Simulation summary

Calculations on Re on Si's site in diamond cubic Si (Fd-3m) (charge +1, spin 1, about Td symmetry, nucleus: Si with 3 Si at 2.37 Å and 1 Re at 2.41 Å, 2.41 Å from the atom with the most spin, mean of 4 alike) with HSE06 (remark: a mean over unlike nuclei or directions) yield a net spin on the atom (in its Voronoi cell) of -0.005 electrons, a net s spin on the atom (in its PAW sphere) of -0.007 electrons, a net p spin on the atom (in its PAW sphere) of -0.029 electrons and a net d spin on the atom (in its PAW sphere) of 0.011 electrons. With r²SCAN on HSE06 geometries, we obtain for the H(i)–O(i) pair in 4H-silicon carbide (4H polytype, charge 0, spin 1/2, about C1 symmetry, nucleus: Si with 4 C at 1.87 to 1.90 Å, 2.75 Å from the atom with the most spin) (remark: this charge is never the stable one) a net spin on the atom (in its Voronoi cell) of 0.061 electrons.